Computed values

We ran PET-MAD-S 1.6 (machine-learned potential) on orthorhombic Sr2LiAgP2 (strontium lithium silver phosphide) [Pmm2, no. 25] and found that its lowest optical phonon at the zone centre (negative if imaginary) is 50.51 cm⁻¹.

When AgAuCu3In [P-3m1] (P-3m1 order with 100% unlike pairs) is calculated with AM05 (remark: doubtful: it includes the strain energy of another functional's geometry), the energy relative to the P3m1 order is 3.650 meV/atom.

We ran GGA-PBEsol on tetragonal La2Hf2O5Se2 [I4/mmm, no. 139] and found that its volume is 18.0 Å³/atom.

When tetragonal GaPdMn2N (gallium palladium manganese nitride) [P4/mmm, no. 123] is calculated with MS-PBEl (remark: not the ground state; doubtful: it relaxed to a cell whose proportions differ from the given one's by over 8%), the density of states within about 0.2 eV of the Fermi level is 0.582 states/eV per atom, the spin polarisation near the Fermi level is -10.25 % and the largest spin moment on one atom is 3.447 μB.